Within r2SCAN, a Ga atom (bonded to 4 O; 2.50 Å from the defect) at interstitial H (charge +1; as a hydroxyl; nearest metals Ga at 2.4 Å, Ga at 2.5 Å, Ga at 2.5 Å, Zn at 2.6 Å and Zn at 2.7 Å) in amorphous gallium-zinc oxide (1:1 Ga:Zn) (remark: such values missed their lab check; a learned potential made the glass; the sign means little, as η is near 1) is found to have a ⁷¹Ga quadrupolar coupling constant C_Q of 12.4 MHz and an EFG asymmetry parameter η of 0.95.
A Ga atom (bonded to 4 O; 3.57 Å from the defect) at interstitial H (charge -1; as a hydroxyl; nearest metals Zn at 2.4 Å, Zn at 2.5 Å, In at 2.6 Å, In at 2.6 Å and In at 2.7 Å) in amorphous indium gallium zinc oxide with an atomic ratio of In:Ga:Zn = 2:1:3 was studied in HSE06 on r2SCAN geometries (remark: such values missed their lab check; a learned potential made the glass; metals trap two of the electrons, and in HSE06 such forms are almost never as stable as charge +1; includes a lasting rearrangement of the glass; the sign means little, as η is near 1), where its ⁷¹Ga quadrupolar coupling constant C_Q equals 17.1 MHz.